First-principles data

The reaction Mo(CO)6 → Mo(CO)5* + CO at a full inhibitor layer of trichloro(propyl)silane (bound by Si(nPr)Cl3 + H* → SiC3H7Cl2* + HCl; 2.6 per nm²) on amorphous Si₃N₄ surface with 4.3 NH₂ nm⁻² and 4.3 NH nm⁻² (10 Pa gas pressure, 1.16 nm² cell) was studied in transition-state theory on rev-vdW-DF2//r²SCAN+rVV10 (remark: not checked against measurements; its edge-sharing tetrahedra may be unusually reactive; one patch of a glass that a learned potential made; the slab has a lower form; with estimated vibrations), where its log₁₀ of the net reaction rate per surface site (s⁻¹) at 150 °C, side reactions ignored equals -25.0, its log₁₀ of the net reaction rate per surface site (s⁻¹) at 250 °C, side reactions ignored equals -20.3 and its log₁₀ of the net reaction rate per surface site (s⁻¹) at 350 °C, side reactions ignored equals -17.0. Within transition-state theory on optB88-vdW//r²SCAN+rVV10, the reaction [C2H5O]* + MoF6 → F* + [C2H5O]MoF5 at a full inhibitor layer of ethanol (bound by EtOH → C2H5O* + ½ H2; 6.7 per nm²) on bare TiN(100) (1.78 nm² cell, gas at 10 Pa) (remark: not checked against measurements; each molecule is taken to wait as the bound ion; from a constrained structure, not a true saddle; its electronic state is in doubt; other bonds change too; the adsorbed precursor is ionized, so this holds only at about one per cell; with estimated vibrations) is found to have a log₁₀ of the net reaction rate per surface site (s⁻¹) at 250 °C, side reactions ignored of -3.5, a log₁₀ of the net reaction rate per surface site (s⁻¹) at 400 °C, side reactions ignored of -1.3 and a log₁₀ of the net reaction rate per surface site (s⁻¹) at 550 °C, side reactions ignored of -1.1. The reaction C4H12NSi* + H2O → C4H13NOSi + H* at a full inhibitor layer of bis(dimethylamino)dimethylsilane (bound by SiMe2(NMe2)2 + H* → SiC4H12N* + C2H7N; 1.7 per nm²) on amorphous HfO₂ with 6.7 OH/nm² (10 Pa gas pressure, 1.19 nm² cell) was studied in transition-state theory on ωB97M-V//r²SCAN+rVV10 (remark: r2SCAN+rVV10 missed its lab check on layers' densities and losses; one patch of a glass that a learned potential made; the saddle covers only part of the step; with estimated vibrations), where its log₁₀ of the net reaction rate per surface site (s⁻¹) at 150 °C, side reactions ignored equals -9.8, its log₁₀ of the net reaction rate per surface site (s⁻¹) at 250 °C, side reactions ignored equals -7.8, its log₁₀ of the net reaction rate per surface site (s⁻¹) at 350 °C, side reactions ignored equals -6.4 and its log₁₀ of the net reaction rate per surface site (s⁻¹) at 450 °C, side reactions ignored equals -5.4. Within transition-state theory on rev-vdW-DF2//r²SCAN+rVV10, the reaction Hf(NMe2)4 → C8H23HfN4* + H* (by C-H scission; Hf(NMe2)4 = tetrakis(dimethylamido)hafnium) at a full inhibitor layer of acetic acid (bound by AcOH → C2H3O* + O* + ½ H2; 3.9 per nm²), less one molecule per cell, on bare Mo(110) (1.54 nm² cell, gas at 10 Pa) (remark: not checked against measurements; an unconfirmed saddle; assumes that the H is carried off; with estimated vibrations) is found to have a log₁₀ of the net reaction rate per surface site (s⁻¹) at 150 °C, side reactions ignored of 4.1, a log₁₀ of the net reaction rate per surface site (s⁻¹) at 250 °C, side reactions ignored of 4.0 and a log₁₀ of the net reaction rate per surface site (s⁻¹) at 350 °C, side reactions ignored of 3.0. Within transition-state theory on rev-vdW-DF2//r²SCAN+rVV10, the reaction O-H* + Ru(EtCp)2 → O-Ru(EtCp)* + EtCpH (Ru(EtCp)2 = bis(ethylcyclopentadienyl)ruthenium) at a full inhibitor layer of 1,2,4-triazole (bound by triazole + OH* → C2H2N3* + H2O; 3.4 per nm²) on amorphous SiO₂ with 4.1 OH/nm² (10 Pa gas pressure, 1.45 nm² cell) (remark: not checked against measurements; from a constrained structure, not a true saddle; one patch of a glass that a learned potential made; the final products' energy is unknown; the slab has a lower form; with estimated vibrations) is found to have a log₁₀ of the net reaction rate per surface site (s⁻¹) at 150 °C, side reactions ignored of -66.9, a log₁₀ of the net reaction rate per surface site (s⁻¹) at 250 °C, side reactions ignored of -54.8 and a log₁₀ of the net reaction rate per surface site (s⁻¹) at 350 °C, side reactions ignored of -46.5. Within transition-state theory on rev-vdW-DF2//r²SCAN+rVV10, the reaction Hf(NEtMe)4 → C12H31HfN4* + H* (by C-H scission; Hf(NEtMe)4 = tetrakis(ethylmethylamido)hafnium) at a full inhibitor layer of aniline (bound by aniline → C6H6N* + ½ H2; 1.9 per nm²) on clean ruthenium (0001) surface (10 Pa gas pressure, 1.57 nm² cell) (remark: not checked against measurements; assumes that the H is carried off; with estimated vibrations) is found to have a log₁₀ of the net reaction rate per surface site (s⁻¹) at 150 °C, side reactions ignored of -4.0, a log₁₀ of the net reaction rate per surface site (s⁻¹) at 250 °C, side reactions ignored of -4.6 and a log₁₀ of the net reaction rate per surface site (s⁻¹) at 350 °C, side reactions ignored of -4.9. Within transition-state theory on rev-vdW-DF2//r²SCAN+rVV10, the reaction MoO2Cl2 → MoO2Cl* + Cl* at a full inhibitor layer of butylphosphonic acid (bound by BuPO3H2 → PC4H10O3* + ½ H2; 5.4 per nm²) on bare W(110) (1.48 nm² cell, gas at 10 Pa) (remark: not checked against measurements; a product has no bond to the surface, and might desorb; an inhibitor lifts off the surface, over an unknown barrier; from a constrained structure, not a true saddle; includes a rearrangement of the surface; the adsorbed precursor is ionized, so this holds only at about one per cell; the inhibitors move aside, over an unknown barrier; the product can fall back, so it assumes a further step that takes 1 s; the top may be a constrained point on the way into the layer; with estimated vibrations) is found to have a log₁₀ of the net reaction rate per surface site (s⁻¹) at 250 °C, side reactions ignored of -9.6, a log₁₀ of the net reaction rate per surface site (s⁻¹) at 400 °C, side reactions ignored of -10.6 and a log₁₀ of the net reaction rate per surface site (s⁻¹) at 550 °C, side reactions ignored of -11.2. The reaction C3H7O* + H* → iPrOH at a full inhibitor layer of isopropanol (bound by iPrOH + OH* → C3H7O* + H2O; 3.6 per nm²) on amorphous Al₂O₃ with 7.2 OH/nm² (1.11 nm² surface unit cell) was studied in transition-state theory on ωB97M-V//r²SCAN+rVV10 (remark: r2SCAN+rVV10 missed its lab check on layers' densities and losses; one patch of a glass that a learned potential made; the slab has a lower form), where its log₁₀ of the net reaction rate per surface site (s⁻¹) at 150 °C, side reactions ignored equals 2.2, its log₁₀ of the net reaction rate per surface site (s⁻¹) at 250 °C, side reactions ignored equals 4.8, its log₁₀ of the net reaction rate per surface site (s⁻¹) at 350 °C, side reactions ignored equals 6.2 and its log₁₀ of the net reaction rate per surface site (s⁻¹) at 450 °C, side reactions ignored equals 7.2. Within transition-state theory on rev-vdW-DF2//r²SCAN+rVV10, the reaction C4H10O3P* + H2 → BuPO3H2 + H* at a full inhibitor layer of butylphosphonic acid (bound by BuPO3H2 → PC4H10O3* + ½ H2; 5.4 per nm²) on bare Cu(111) (1.48 nm² cell, gas at 10 Pa) (remark: r2SCAN+rVV10 missed its lab check on layers' densities and losses; includes a rearrangement of the surface; other bonds change too; the saddle may be that of another motion; the top comes before the co-reactant splits) is found to have a log₁₀ of the net reaction rate per surface site (s⁻¹) at 150 °C, side reactions ignored of -9.8, a log₁₀ of the net reaction rate per surface site (s⁻¹) at 250 °C, side reactions ignored of -7.4, a log₁₀ of the net reaction rate per surface site (s⁻¹) at 350 °C, side reactions ignored of -5.7 and a log₁₀ of the net reaction rate per surface site (s⁻¹) at 450 °C, side reactions ignored of -4.5.